DFT results

At the r²SCAN+D4 level, BiSbI4Cl2 in #12 shows a smallest separation ΔE_min to the next band for near-edge hole states of 0.39 eV, a hole effective mass in the lightest direction of 0.50 m_e, a maximum eigenvalue of the hole effective-mass tensor of 6.55 m_e, a vertical energy spacing from the valence band edge to the next band below of 0.69 eV and an average in-plane m_e* of 0.24 m_e.

According to r²SCAN+rVV10, BaGa4O7 in #15 has a magnetization M of 0.00 μB per atom.

According to r²SCAN+rVV10, NiBi6Cl in #12 has a spin polarization P of the electric current (P < 0 for minority spin) of 0.0 %, an rms group velocity of electrons at the Fermi energy of 5.17 10⁵ m/s, a minimum plasma frequency over all directions of 1.20 eV, a ρλ product of 44.4 10⁻¹⁶ Ω m², a ρλ figure of merit along the optimum axis of 18.4 10⁻¹⁶ Ω m² and a resistivity–mean free path product along the least favorable axis of 161.0 10⁻¹⁶ Ω m².

According to r²SCAN+rVV10, Cs3MgI4Br in #140 has a K_0 of 12 GPa.

According to r²SCAN, LaPdO2 in P4/mmm has an E_form of -2.16 eV atom⁻¹.

At the r²SCAN+rVV10 level, Sr2ScSbO6 in Fm-3m shows a wavenumber of the lowest optical phonon at the Γ point of -140 cm⁻¹ and a max. Gamma-point phonon frequency (incl. LO/TO splitting) of 834 cm⁻¹.

According to r²SCAN, YZrNi2Ge4 in #71 has a spin polarization P of the electric current (P < 0 for minority spin) of 0.0 %, a minimum plasma frequency over all directions of 2.62 eV, an ω_p (maximum over directions) of 3.82 eV, a ρλ product of 24.5 10⁻¹⁶ Ω m², a ρλ figure of merit along the optimum axis of 18.6 10⁻¹⁶ Ω m² and a resistivity–mean free path product along the least favorable axis of 33.1 10⁻¹⁶ Ω m².

According to HSE06, Al2HfO5 in P2/m has a calculated direct gap E_g^dir of 4.96 eV.

According to r²SCAN, Ca3CoScO6 in R-3c has a density of 4.20 g/cm³, an energy relative to competing phases of -13 meV/atom and a cohesive energy (E_coh) of 5.89 eV atom⁻¹.

At the r²SCAN level, Na2CaAu3 in P-3m1 shows a mean atomic volume of 22.0 Å^3/atom.

At the PBEsol, fully quasi-harmonic level, Dy2AlSi2 in #71 shows an average linear CTE at 300 K from full quasi-harmonic PBEsol calculations of 10.8 ppm/K.

At the r²SCAN+rVV10 level, BaZnSi in #194 shows a spectral width of the hyperbolic region of 0.00 eV, a metric chroma (C*) of 6, a lightness L* of 64, a redness (a*) of 6, a CIELAB yellow-blue coordinate b* of -1 and a smallest eigenvalue of the plasma frequency tensor of 1.32 eV.

According to r²SCAN+D4, CuNbCl6 in #1 has an E_form of -1.34 eV atom⁻¹.

At the r²SCAN+rVV10 level, AlGeTe in #166 shows a conduction-band effective mass of 0.10 m_e.

According to HSE06, magnesium orthogermanate in #91 has an E_form of -2.40 eV atom⁻¹.

According to HSE06, NaAcS2 in #141 has a calculated VBM–CBM gap of 3.52 eV.

According to r²SCAN, from the optical spectrum, Li3Pd2Bi2 in #115 has a plasma frequency of the conduction electrons of 5.98 eV.

According to r²SCAN+rVV10, Ba2Ge3Te in P21/m has a mean atomic volume of 37.0 Å^3/atom.

At the HSE06 level, double perovskite Cs2AgInF6 in Fm-3m shows an electronic dielectric constant of 2.35, a wavenumber of the lowest optical phonon at the Γ point of 57 cm⁻¹ and a max. Gamma-point phonon frequency (incl. LO/TO splitting) of 491 cm⁻¹.

According to r²SCAN, NaCu2S2 in #164 has a density of 4.19 g/cm³, an energy relative to competing phases of -12 meV/atom, a cohesive energy (E_coh) of 3.60 eV atom⁻¹ and a DOS(E_F) of 0.64 per eV per atom.

At the r²SCAN+rVV10 level, Bi2MgI2 in #166 shows a mean atomic volume of 37.0 Å^3/atom.

At the r²SCAN level, Cd5Si5Sb2As8 in #5 shows an E_form of -0.15 eV atom⁻¹.

At the a learned potential, on a structure that the potential relaxed and DFT didn't level, NaPt4In4 in #97 shows a volume of the MLFF-optimized structure without DFT optimization of 23.19 Å^3/atom, a MLFF formation energy E_form of the MLFF-optimised structure without DFT re-optimisation of -0.216 eV atom⁻¹ and a MLIP energy above competing phases (MLIP-relaxed structure, no DFT relaxation) of 288 meV/atom.

According to r²SCAN, Rb2ThO3 in #12 has a conduction-band effective mass of 0.51 m_e.

At the PBE level, InSb2Te in #166 shows a mean atomic volume of 30.1 Å^3/atom.

According to r²SCAN with the coupling to phonons, LuYHg2 in Fm-3m has a r2SCAN Sommerfeld coefficient of 8.39 mJ/(mol K²).

According to PBEsol, TiBeSi in P63/mmc has a logarithmically averaged phonon energy ħω_log of 31.3 meV and a λ × mean-squared phonon energy of 246 meV².

At the HSE06 level, MgAs2O4 in P42/mbc shows an E_form of -1.72 eV atom⁻¹.

According to PBE, LuMg2Zn4 in I4/mmm has a magnetization M of 0.00 μB per atom.

According to r²SCAN, CaIn2O4 in R-3m has a density of 5.35 g/cm³, an energy relative to competing phases of 124 meV/atom and a cohesive energy (E_coh) of 4.75 eV atom⁻¹.

According to r²SCAN+rVV10, CsRh2Si2 in #139 has a density of 5.52 g/cm³, an energy relative to competing phases of 130 meV/atom, a cohesive energy (E_coh) of 4.96 eV atom⁻¹ and a DOS(E_F) of 0.41 per eV per atom.

According to r²SCAN+rVV10, CdGaSbS in R3m (remark: without LO-TO splitting) has a highest Γ-point phonon frequency of 307 cm⁻¹.